La3BiSe2 (P-3m1); PBEsol; elastic constant C33: 90.92 GPa; elastic constant C44: 56.69 GPa; Poisson's ratio (Hill average): 0.286; longitudinal speed of sound in a polycrystal: 3.934 km/s; transverse speed of sound in a polycrystal: 2.153 km/s; elastic Debye temperature: 230.6 K
CaVGe3 (P63/mmc); PBEsol; elastic constant C33: 157.8 GPa; elastic constant C44: 60.36 GPa; Poisson's ratio (Hill average): 0.262; longitudinal speed of sound in a polycrystal: 5.414 km/s; transverse speed of sound in a polycrystal: 3.073 km/s; elastic Debye temperature: 386.6 K
CS4Sc8 (R-3m); PBEsol; elastic constant C33: 163.8 GPa; elastic constant C44: 59.54 GPa; Poisson's ratio (Hill average): 0.245
BaIn4IrRh2 (R-3m); PBEsol; elastic constant C33: 88.36 GPa; elastic constant C44: 39.35 GPa; Poisson's ratio (Hill average): 0.270; longitudinal speed of sound in a polycrystal: 3.758 km/s; transverse speed of sound in a polycrystal: 2.110 km/s; elastic Debye temperature: 249.4 K
As2CsKMg2 (P4mm); r2SCAN; elastic constant C33: 22.66 GPa; elastic constant C44: 8.16 GPa; Poisson's ratio (Hill average): 0.224; longitudinal speed of sound in a polycrystal: 3.424 km/s; transverse speed of sound in a polycrystal: 2.043 km/s; elastic Debye temperature: 217.8 K
Cu4Si4YZr (P4/mmm); PBEsol; elastic constant C33: 240.3 GPa; elastic constant C44: 95.32 GPa; Poisson's ratio (Hill average): 0.263
Pt4Ta (I4/m); r2SCAN; elastic constant C33: 374.0 GPa; elastic constant C44: 125.2 GPa; Poisson's ratio (Hill average): 0.344; longitudinal speed of sound in a polycrystal: 4.441 km/s; transverse speed of sound in a polycrystal: 2.167 km/s; elastic Debye temperature: 290.2 K
AsBaCu (P-6m2); PBEsol; elastic constant C33: 100.1 GPa; elastic constant C44: 31.60 GPa; Poisson's ratio (Hill average): 0.240; longitudinal speed of sound in a polycrystal: 4.150 km/s; transverse speed of sound in a polycrystal: 2.428 km/s; elastic Debye temperature: 277.6 K